Computed values

| Crystal | Space group | Theory | Remark | Result |
|---|---|---|---|---|
| cubic GaNiPtRe | F-43m | r2SCAN | not the ground state | net magnetic moment 0.5 μB/atom |
| trigonal Pd9PtFeMn | P3m1 | MACE-MPA-0 (machine-learned potential) | - | shear modulus (Hill average) 62.69 GPa; Young's modulus (Hill average) 166.4 GPa; elastic constant C11 266.1 GPa; elastic constant C12 119.2 GPa; elastic constant C13 99.37 GPa; elastic constant C33 278.7 GPa |
| monoclinic In6P2As3Sb | Cm | PBE | - | volume 30 Å³/atom |
| orthorhombic ordered Zr0.5Ti0.5O2 | Pmma | PBEsol | - | mean electron effective mass 0.71 m_e |